Computed values

| formula | case | theory | remark | result |
|---|---|---|---|---|
| InGaZnO₄ quenched into the amorphous state at 3 K ps⁻¹ | O atom (neighbours Ga at 1.95 Å (which has 4 O), Ga at 2.00 Å (4 O), In at 2.07 Å (4 O), Zn at 2.11 Å (5 O); 2.44 Å from the defect) at an O vacancy (charge +2; the missing O was bonded to 2 In, 1 Ga and 1 Zn; nearest metals Zn at 2.0 Å, In at 2.4 Å, Ga at 2.6 Å, In at 2.8 Å and Zn at 3.2 Å) | LAK with a full core hole on r2SCAN geometries | such values missed their lab check; a learned potential made the glass | shift in the O K-edge absorption threshold with respect to the same atom without the defect 0.64 eV; O K-edge absorption centroid shift relative to the same atom without the defect -0.04 eV |
| amorphous Ga-Zn mixed oxide with a molar Ga-to-Zn ratio of 5:1 | O atom (neighbours Ga at 1.83 Å (which has 4 O), Ga at 1.91 Å (4 O), Zn at 2.00 Å (5 O); 2.59 Å from the defect) at an O vacancy (charge 0; the missing O was bonded to 3 Ga; nearest metals Ga at 1.5 Å, Ga at 1.8 Å, Ga at 2.4 Å, Zn at 3.2 Å and Ga at 3.5 Å) | LAK with a full core hole on r2SCAN geometries | such values missed their lab check; a learned potential made the glass | shift in the O K-edge absorption threshold with respect to the same atom without the defect 0.07 eV; O K-edge absorption centroid shift relative to the same atom without the defect -0.32 eV |
| amorphous Ga-Zn mixed oxide with a molar Ga-to-Zn ratio of 1:5 | O atom (neighbours Ga at 1.91 Å (which has 3 O), Zn at 2.00 Å (4 O), Zn at 2.00 Å (4 O), Zn at 2.17 Å (4 O); 2.48 Å from the defect) at an O vacancy (charge 0; the missing O was bonded to 1 Ga and 3 Zn; nearest metals Ga at 1.4 Å, Zn at 1.7 Å, Zn at 2.0 Å, Zn at 2.3 Å and Zn at 3.4 Å) | r2SCAN with half a core hole | such values missed their lab check; a learned potential made the glass | shift in the O K-edge absorption threshold with respect to the same atom without the defect -0.41 eV; O K-edge absorption centroid shift relative to the same atom without the defect -0.43 eV |
| amorphous In-Zn oxide (In:Zn = 1:2) | O atom (of a hydroxyl; neighbours Zn at 2.05 Å (which has 4 O), Zn at 2.23 Å (4 O), In at 2.29 Å (6 O), Zn at 2.44 Å (5 O); H at 0.972 Å; 0.97 Å from the defect) at interstitial H (charge +1; as a hydroxyl; nearest metals Zn at 2.4 Å, Zn at 2.6 Å, Zn at 2.6 Å, In at 2.7 Å and Zn at 2.8 Å) | LAK with a full core hole on r2SCAN geometries | such values missed their lab check; a learned potential made the glass | shift in the O K-edge absorption threshold with respect to the same atom without the defect 2.04 eV; O K-edge absorption centroid shift relative to the same atom without the defect 0.81 eV |
| amorphous In-Ga-Zn oxide (In:Ga:Zn = 10:1:1) | O atom (of a hydroxyl; neighbours In at 2.15 Å (which has 5 O), In at 2.16 Å (5 O), In at 2.33 Å (6 O); H at 0.968 Å; 0.97 Å from the defect) at interstitial H (charge +1; as a hydroxyl; nearest metals In at 2.7 Å, In at 2.7 Å, In at 2.9 Å, Zn at 3.1 Å and In at 3.1 Å) | LAK with a full core hole on r2SCAN geometries | such values missed their lab check; a learned potential made the glass | shift in the O K-edge absorption threshold with respect to the same atom without the defect 2.27 eV; O K-edge absorption centroid shift relative to the same atom without the defect 0.92 eV |
| amorphous In-Ga-Zn oxide (In:Ga:Zn = 1:1:4) | O atom (neighbours Zn at 1.92 Å (which has 4 O), Zn at 2.04 Å (4 O), Ga at 2.08 Å (4 O), In at 2.12 Å (5 O); 2.49 Å from the defect) at an O vacancy (charge 0; the missing O was bonded to 2 Ga and 2 Zn; nearest metals Ga at 1.5 Å, Ga at 1.6 Å, Zn at 2.5 Å, Zn at 2.8 Å and Zn at 3.3 Å) | r2SCAN with half a core hole | such values missed their lab check; a learned potential made the glass; includes a lasting rearrangement of the glass | shift in the O K-edge absorption threshold with respect to the same atom without the defect -0.22 eV; O K-edge absorption centroid shift relative to the same atom without the defect -0.14 eV |
| non-crystalline In–Ga–Zn oxide with [In]:[Ga]:[Zn] = 2:1:1 | O atom (of those within 4 Å) whose 1s level changes most at an O vacancy (charge 0) | r2SCAN with a full core hole | such values missed their lab check; a learned potential made the glass; some sites may ionize in a larger cell; some sites include a lasting rearrangement of the glass | defect-induced shift of the O K-edge XAS onset for the same atom (highest of 33 sites) 0.38 eV; standard deviation (1σ) of the O K-edge absorption onset shift over 33 sites 0.34 eV; chemical shift of the O K-edge NEXAFS onset from the same atom's defect-free value, mean across the 4 sites with 2 In and 1 Ga in the first coordination shell -0.29 eV; per-atom defect-induced shift of the O K-edge onset, averaged over the 6 O sites coordinated by 2 In, 1 Ga and 1 Zn -0.10 eV; O K-edge NEXAFS onset shift from the defect-free reference at the same atom, averaged over 3 sites with 3 In nearest neighbors -0.53 eV |
| non-crystalline In–Ga–Zn oxide with [In]:[Ga]:[Zn] = 1:4:1 | O atom (of a hydroxyl; neighbours Ga at 1.93 Å (which has 5 O), In at 2.30 Å (6 O); H at 0.967 Å; 0.97 Å from the defect) at interstitial H (charge +1; as a hydroxyl; nearest metals Ga at 2.4 Å, In at 2.8 Å, Ga at 2.8 Å, Ga at 3.0 Å and In at 3.1 Å) | r2SCAN with a full core hole | such values missed their lab check; a learned potential made the glass | shift in the O K-edge absorption threshold with respect to the same atom without the defect 1.88 eV; O K-edge absorption centroid shift relative to the same atom without the defect 1.11 eV |
| amorphous In-Ga oxide (In:Ga = 1:1) | O atom (neighbours In at 2.08 Å (which has 5 O), In at 2.10 Å (6 O), In at 2.13 Å (5 O); 2.38 Å from the defect) at an O vacancy (charge +2; the missing O was bonded to 3 In and 1 Ga; nearest metals In at 2.1 Å, Ga at 2.2 Å, In at 2.3 Å, In at 2.6 Å and Ga at 3.4 Å) | LAK with a full core hole on r2SCAN geometries | such values missed their lab check; a learned potential made the glass | shift in the O K-edge absorption threshold with respect to the same atom without the defect -0.56 eV; O K-edge absorption centroid shift relative to the same atom without the defect 0.24 eV |
| amorphous Ga-Zn oxide (Ga:Zn = 1:2) | O atom (of a hydroxyl; neighbours Zn at 1.91 Å (which has 4 O), Zn at 1.96 Å (4 O); H at 0.984 Å; 0.98 Å from the defect) at interstitial H (charge +1; as a hydroxyl; nearest metals Zn at 2.3 Å, Zn at 2.4 Å, Ga at 2.5 Å, Zn at 2.8 Å and Zn at 3.0 Å) | r2SCAN with half a core hole | such values missed their lab check; a learned potential made the glass | shift in the O K-edge absorption threshold with respect to the same atom without the defect 1.94 eV; O K-edge absorption centroid shift relative to the same atom without the defect 1.67 eV |
| amorphous In-Zn oxide (In:Zn = 2:1) | O atom (neighbours Zn at 1.97 Å (which has 4 O), In at 2.02 Å (5 O), Zn at 2.04 Å (5 O); 3.74 Å from the defect) at an O vacancy (charge 0; the missing O was bonded to 1 In and 3 Zn; nearest metals Zn at 1.9 Å, In at 2.2 Å, Zn at 2.3 Å, Zn at 2.3 Å and In at 3.3 Å) | r2SCAN with a full core hole | such values missed their lab check; a learned potential made the glass; includes a lasting rearrangement of the glass | shift in the O K-edge absorption threshold with respect to the same atom without the defect -0.60 eV; O K-edge absorption centroid shift relative to the same atom without the defect -0.15 eV |
| amorphous In-Ga mixed oxide with a molar In-to-Ga ratio of 3:1 | O atom (of a hydroxyl; neighbours In at 2.19 Å (which has 6 O), In at 2.24 Å (6 O), In at 2.48 Å (6 O); H at 0.979 Å; 0.98 Å from the defect) at interstitial H (charge +1; as a hydroxyl; nearest metals In at 2.5 Å, In at 2.7 Å, In at 2.9 Å, In at 3.0 Å and In at 3.1 Å) | LAK with a full core hole on r2SCAN geometries | such values missed their lab check; a learned potential made the glass | shift in the O K-edge absorption threshold with respect to the same atom without the defect 2.34 eV; O K-edge absorption centroid shift relative to the same atom without the defect 0.75 eV |
| non-crystalline In–Ga–Zn oxide with [In]:[Ga]:[Zn] = 3:1:2 | O atom (of a hydroxyl; neighbours Zn at 2.08 Å (which has 5 O), In at 2.16 Å (6 O); H at 0.976 Å; 0.98 Å from the defect) at interstitial H (charge +1; as a hydroxyl; nearest metals In at 2.4 Å, In at 2.4 Å, Ga at 2.4 Å, Zn at 2.6 Å and Zn at 3.2 Å) | LAK with a full core hole on r2SCAN geometries | such values missed their lab check; a learned potential made the glass | shift in the O K-edge absorption threshold with respect to the same atom without the defect 2.22 eV; O K-edge absorption centroid shift relative to the same atom without the defect 0.69 eV |
| amorphous In-Ga mixed oxide with a molar In-to-Ga ratio of 2:1 | hydroxyl's O at interstitial H (charge +1) | r2SCAN with half a core hole | such values missed their lab check; a learned potential made the glass; some sites include a lasting rearrangement of the glass | avg. O K-edge XAS ΔE_onset (33 sites, ref. same atom without defect) 1.86 eV; shift in the O K-edge onset energy relative to the same atom in the defect-free structure, lowest value among 33 sites 1.37 eV; defect-induced shift of the O K-edge XAS onset for the same atom (highest of 33 sites) 2.47 eV; standard deviation (1σ) of the O K-edge absorption onset shift over 33 sites 0.31 eV; O K-edge NEXAFS onset shift from the defect-free reference at the same atom, averaged over 7 sites with 2 In nearest neighbors 1.57 eV; chemical shift of the O K-edge NEXAFS onset from the same atom's defect-free value, mean across the 4 sites with 2 In and 1 Ga in the first coordination shell 2.16 eV |
| non-crystalline In–Ga–Zn oxide with [In]:[Ga]:[Zn] = 4:2:3 | O atom (of a hydroxyl; neighbours Ga at 1.89 Å (which has 5 O), Zn at 1.93 Å (4 O); H at 0.995 Å; 0.99 Å from the defect) at interstitial H (charge +1; as a hydroxyl; nearest metals Ga at 2.3 Å, Zn at 2.4 Å, Ga at 2.8 Å, In at 3.1 Å and Zn at 3.2 Å) | LAK with a full core hole on r2SCAN geometries | such values missed their lab check; a learned potential made the glass | shift in the O K-edge absorption threshold with respect to the same atom without the defect 1.37 eV; O K-edge absorption centroid shift relative to the same atom without the defect 0.74 eV |
| amorphous In-Zn mixed oxide with a molar In-to-Zn ratio of 5:1 | O atom (neighbours Zn at 2.00 Å (which has 4 O), In at 2.11 Å (5 O), In at 2.19 Å (6 O), In at 2.41 Å (5 O); 3.24 Å from the defect) at an O vacancy (charge 0; the missing O was bonded to 3 In; nearest metals In at 1.7 Å, In at 1.8 Å, In at 2.1 Å, In at 3.5 Å and In at 3.8 Å) | r2SCAN with a full core hole | such values missed their lab check; a learned potential made the glass; it may ionize in a larger cell | shift in the O K-edge absorption threshold with respect to the same atom without the defect 0.06 eV; O K-edge absorption centroid shift relative to the same atom without the defect 0.02 eV |
| non-crystalline In–Ga–Zn oxide with [In]:[Ga]:[Zn] = 2:3:1 | O atom (neighbours Ga at 1.84 Å (which has 4 O), Ga at 1.91 Å (5 O), In at 2.22 Å (5 O); 2.49 Å from the defect) at an O vacancy (charge 0; the missing O was bonded to 1 In and 2 Ga; nearest metals Ga at 1.5 Å, In at 1.9 Å, Ga at 2.4 Å, Ga at 3.3 Å and Ga at 3.7 Å) | LAK with a full core hole on r2SCAN geometries | such values missed their lab check; a learned potential made the glass | shift in the O K-edge absorption threshold with respect to the same atom without the defect -0.25 eV; O K-edge absorption centroid shift relative to the same atom without the defect -0.18 eV |
| non-crystalline In–Ga–Zn oxide with [In]:[Ga]:[Zn] = 1:1:2 | O atom (neighbours Zn at 1.96 Å (which has 4 O), Zn at 1.98 Å (4 O), Zn at 2.01 Å (4 O), In at 2.20 Å (6 O); 2.57 Å from the defect) at an O vacancy (charge 0; the missing O was bonded to 1 Ga and 3 Zn; nearest metals Ga at 1.4 Å, Zn at 1.7 Å, Zn at 2.0 Å, Zn at 2.2 Å and In at 2.9 Å) | LAK with a full core hole on r2SCAN geometries | such values missed their lab check; a learned potential made the glass | shift in the O K-edge absorption threshold with respect to the same atom without the defect -0.06 eV; O K-edge absorption centroid shift relative to the same atom without the defect 0.04 eV |
| amorphous In-Ga-Zn oxide (In:Ga:Zn = 3:2:1) | O atom (neighbours Ga at 1.93 Å (which has 4 O), In at 2.04 Å (4 O), In at 2.20 Å (5 O), In at 2.50 Å (5 O); 2.03 Å from the defect) at an O vacancy (charge +2; the missing O was bonded to 1 In, 1 Ga and 1 Zn; nearest metals Ga at 2.1 Å, Zn at 2.1 Å, In at 2.2 Å, Ga at 3.1 Å and Ga at 3.3 Å) | LAK with a full core hole on r2SCAN geometries | such values missed their lab check; a learned potential made the glass | shift in the O K-edge absorption threshold with respect to the same atom without the defect 0.55 eV; O K-edge absorption centroid shift relative to the same atom without the defect 0.35 eV |
| non-crystalline In–Ga–Zn oxide with [In]:[Ga]:[Zn] = 1:2:1 | O atom (neighbours Ga at 1.95 Å (which has 4 O), Zn at 2.07 Å (3 O), Zn at 2.09 Å (5 O), In at 2.11 Å (4 O); 2.42 Å from the defect) at an O vacancy (charge 0; the missing O was bonded to 1 In, 1 Ga and 1 Zn; nearest metals Ga at 1.6 Å, Zn at 1.8 Å, In at 2.5 Å, Zn at 3.2 Å and Ga at 3.3 Å) | LAK with a full core hole on r2SCAN geometries | such values missed their lab check; a learned potential made the glass | shift in the O K-edge absorption threshold with respect to the same atom without the defect -1.27 eV; O K-edge absorption centroid shift relative to the same atom without the defect -0.34 eV |
| amorphous Ga-Zn oxide (Ga:Zn = 2:1) | O atom (neighbours Ga at 1.87 Å (which has 4 O), Ga at 1.90 Å (4 O), Ga at 1.91 Å (4 O); 2.51 Å from the defect) at an O vacancy (charge 0; the missing O was bonded to 2 Ga and 1 Zn; nearest metals Ga at 1.6 Å, Zn at 1.8 Å, Ga at 2.3 Å, Ga at 2.5 Å and Zn at 3.4 Å) | LAK with a full core hole on r2SCAN geometries | such values missed their lab check; a learned potential made the glass | shift in the O K-edge absorption threshold with respect to the same atom without the defect 0.30 eV; O K-edge absorption centroid shift relative to the same atom without the defect -0.31 eV |
| amorphous In-Ga mixed oxide with a molar In-to-Ga ratio of 1:2 | O atom (neighbours Ga at 2.04 Å (which has 5 O), In at 2.14 Å (5 O), In at 2.26 Å (6 O), In at 2.26 Å (5 O); 2.24 Å from the defect) at an O vacancy (charge +2; the missing O was bonded to 3 In and 1 Ga; nearest metals In at 2.3 Å, In at 2.3 Å, Ga at 2.5 Å, In at 2.9 Å and Ga at 3.6 Å) | r2SCAN with half a core hole | such values missed their lab check; a learned potential made the glass; includes a lasting rearrangement of the glass | shift in the O K-edge absorption threshold with respect to the same atom without the defect -0.02 eV; O K-edge absorption centroid shift relative to the same atom without the defect -0.69 eV |
| amorphous Ga₂O₃ (a-Ga₂O₃) | O atom (neighbours Ga at 1.85 Å (which has 4 O), Ga at 1.94 Å (5 O), Ga at 2.05 Å (5 O); 2.5 Å from the defect) at an O vacancy (charge +2; the missing O was bonded to 3 Ga; nearest metals Ga at 2.2 Å, Ga at 2.5 Å, Ga at 2.5 Å, Ga at 3.0 Å and Ga at 3.6 Å) | LAK with a full core hole on r2SCAN geometries | such values missed their lab check; a learned potential made the glass | shift in the O K-edge absorption threshold with respect to the same atom without the defect -0.72 eV; O K-edge absorption centroid shift relative to the same atom without the defect -0.38 eV |
| non-crystalline In–Ga–Zn oxide with [In]:[Ga]:[Zn] = 3:1:1 | O atom (neighbours In at 2.04 Å (which has 4 O), In at 2.12 Å (5 O), In at 2.15 Å (5 O); 2.58 Å from the defect) at an O vacancy (charge +2; the missing O was bonded to 3 In; nearest metals In at 2.4 Å, In at 2.5 Å, In at 3.0 Å, Zn at 3.1 Å and In at 3.2 Å) | r2SCAN with half a core hole | such values missed their lab check; a learned potential made the glass | shift in the O K-edge absorption threshold with respect to the same atom without the defect 0.20 eV; O K-edge absorption centroid shift relative to the same atom without the defect -0.08 eV |
| amorphous In-Zn mixed oxide with a molar In-to-Zn ratio of 1:5 | O atom (neighbours Zn at 1.84 Å (which has 3 O), Zn at 1.96 Å (4 O), Zn at 1.99 Å (3 O), Zn at 2.03 Å (4 O); 1.88 Å from the defect) at an O vacancy (charge 0; the missing O was bonded to 1 In and 4 Zn; nearest metals Zn at 1.7 Å, Zn at 1.7 Å, In at 2.3 Å, Zn at 2.3 Å and Zn at 2.4 Å) | r2SCAN with a full core hole | such values missed their lab check; a learned potential made the glass; it may ionize in a larger cell | shift in the O K-edge absorption threshold with respect to the same atom without the defect -0.22 eV; O K-edge absorption centroid shift relative to the same atom without the defect 0.30 eV |
| amorphous In-Ga mixed oxide with a molar In-to-Ga ratio of 1:5 | O atom (neighbours Ga at 1.93 Å (which has 4 O), Ga at 1.96 Å (4 O), Ga at 2.00 Å (5 O); 1.98 Å from the defect) at an O vacancy (charge +2; the missing O was bonded to 3 Ga; nearest metals Ga at 1.8 Å, Ga at 2.0 Å, Ga at 2.3 Å, Ga at 2.5 Å and Ga at 3.2 Å) | r2SCAN with a full core hole | such values missed their lab check; a learned potential made the glass; includes a lasting rearrangement of the glass | shift in the O K-edge absorption threshold with respect to the same atom without the defect -0.24 eV; O K-edge absorption centroid shift relative to the same atom without the defect -0.76 eV |
| non-crystalline In–Ga–Zn oxide with [In]:[Ga]:[Zn] = 5:1:3 | O atom (of a hydroxyl; neighbours In at 2.18 Å (which has 5 O), In at 2.20 Å (6 O), Zn at 2.38 Å (5 O); H at 0.998 Å; 1.0 Å from the defect) at interstitial H (charge +1; as a hydroxyl; nearest metals Zn at 2.4 Å, Ga at 2.4 Å, In at 2.4 Å, In at 2.5 Å and Zn at 2.6 Å) | r2SCAN with half a core hole | such values missed their lab check; a learned potential made the glass | shift in the O K-edge absorption threshold with respect to the same atom without the defect 1.99 eV; O K-edge absorption centroid shift relative to the same atom without the defect 1.36 eV |
| amorphous Ga-Zn mixed oxide with a molar Ga-to-Zn ratio of 1:1 | O atom (neighbours Ga at 1.94 Å (which has 4 O), Zn at 2.01 Å (4 O), Zn at 2.04 Å (4 O), Ga at 2.14 Å (4 O); 2.61 Å from the defect) at an O vacancy (charge 0; the missing O was bonded to 3 Ga; nearest metals Ga at 1.6 Å, Ga at 1.7 Å, Ga at 2.4 Å, Zn at 3.0 Å and Zn at 3.4 Å) | r2SCAN with half a core hole | such values missed their lab check; a learned potential made the glass | shift in the O K-edge absorption threshold with respect to the same atom without the defect -0.21 eV; O K-edge absorption centroid shift relative to the same atom without the defect -0.24 eV |
| amorphous In-Zn mixed oxide with a molar In-to-Zn ratio of 1:1 | O atom (neighbours In at 2.02 Å (which has 5 O), In at 2.05 Å (5 O), Zn at 2.09 Å (5 O), Zn at 2.33 Å (5 O); 2.54 Å from the defect) at an O vacancy (charge +2; the missing O was bonded to 3 In and 1 Zn; nearest metals Zn at 1.8 Å, In at 2.5 Å, In at 2.7 Å, In at 2.7 Å and Zn at 3.0 Å) | LAK with a full core hole on r2SCAN geometries | such values missed their lab check; a learned potential made the glass; includes a lasting rearrangement of the glass | shift in the O K-edge absorption threshold with respect to the same atom without the defect -0.36 eV; O K-edge absorption centroid shift relative to the same atom without the defect 0.26 eV |
| non-crystalline In–Ga–Zn oxide with [In]:[Ga]:[Zn] = 1:3:2 | O atom (of a hydroxyl; neighbours Zn at 1.91 Å (which has 4 O), Zn at 2.01 Å (4 O), Zn at 2.09 Å (5 O); H at 0.993 Å; 0.99 Å from the defect) at interstitial H (charge +1; as a hydroxyl; nearest metals Ga at 2.3 Å, Zn at 2.4 Å, Zn at 2.4 Å, Ga at 2.7 Å and Zn at 2.7 Å) | LAK with a full core hole on r2SCAN geometries | such values missed their lab check; a learned potential made the glass | shift in the O K-edge absorption threshold with respect to the same atom without the defect 1.66 eV; O K-edge absorption centroid shift relative to the same atom without the defect 1.01 eV |
| non-crystalline In–Ga–Zn oxide with [In]:[Ga]:[Zn] = 1:3:6 | O atom (of a hydroxyl; neighbours Ga at 1.89 Å (which has 4 O), Zn at 2.10 Å (5 O), Zn at 2.21 Å (4 O); H at 0.977 Å; 0.98 Å from the defect) at interstitial H (charge +1; as a hydroxyl; nearest metals Zn at 2.3 Å, Ga at 2.5 Å, Ga at 2.6 Å, Zn at 2.7 Å and Ga at 3.1 Å) | r2SCAN with a full core hole | such values missed their lab check; a learned potential made the glass | shift in the O K-edge absorption threshold with respect to the same atom without the defect 2.06 eV; O K-edge absorption centroid shift relative to the same atom without the defect 0.72 eV |